1. the reaction Mo(CH3NCH2)(N(CH3)2)* → Mo(N(CH3)2)* + CH3NCH2* on Mo(110): harmonic transition-state theory on rev-vdW-DF2 (remark: this method missed its lab check on barriers) log10 of the forward rate constant in s⁻¹ (200 °C) 2.6, log10 of the forward rate constant in s⁻¹ (300 °C) 4.5, log10 of the forward rate constant in s⁻¹ (400 °C) 5.8, log10 of the backward rate constant in s⁻¹ (300 °C, per site at unit coverages) 8.6
2. Al(CH3)ClI* → Al(CH3)I* + Cl* on the Al-terminated θ-CuAl2(001) surface: harmonic transition-state theory on r²SCAN+rVV10//rev-vdW-DF2 (remark: the same calculation in rev-vdW-DF2 missed its lab check on barriers) log10 of the forward rate constant in s⁻¹ (200 °C) 8.8, log10 of the forward rate constant in s⁻¹ (300 °C) 9.6, log10 of the forward rate constant in s⁻¹ (400 °C) 10.1, log10 of the backward rate constant in s⁻¹ (300 °C, per site at unit coverages) 10.1, log10 of the reaction probability per collision from the gas (300 °C) 0.0
3. reaction Ru(PhEt)(chd)* → Ru(PhEt)* + chd* on Ru(10-15), PhEt: ethylbenzene, chd: 1,3-cyclohexadiene: harmonic transition-state theory on r²SCAN+rVV10//rev-vdW-DF2 (remark: the same calculation in rev-vdW-DF2 missed its lab check on barriers; a bond is so stretched that an adsorbate may be little more than its pieces) log10 of the forward rate constant in s⁻¹ (200 °C) 8.0, log10 of the forward rate constant in s⁻¹ (300 °C) 8.9, log10 of the forward rate constant in s⁻¹ (400 °C) 9.6
4. Al(N(CH3)2)* dissociating to Al* + N(CH3)2* on CoAl(110) terminated by both Al and Co: harmonic transition-state theory on r²SCAN+rVV10//rev-vdW-DF2 (remark: the same calculation in rev-vdW-DF2 missed its lab check on barriers; the slab's lower magnetic state isn't used) log10 of the forward rate constant in s⁻¹ (200 °C) -1.3, log10 of the forward rate constant in s⁻¹ (300 °C) 0.9, log10 of the forward rate constant in s⁻¹ (400 °C) 2.5, log10 of the backward rate constant in s⁻¹ (300 °C, per site at unit coverages) 7.8